Computed values

At the rev-vdW-DF2 level, tellurium disulfide (space group P63/mmc, No. 194) shows a total-energy difference E − E_P212121 of 114.5 meV atom⁻¹.